First-principles data

zinc-blende ZnS (space group F-43m), Cl on S's site next to a vacancy of S, in its lowest form at each charge by HSE06 (remark: the pair may not be bound; it may have changed its form; not checked against measurements) -> (+3/+1) charge transition level above the VBM at +1.5% hydrostatic volume change 1.402 eV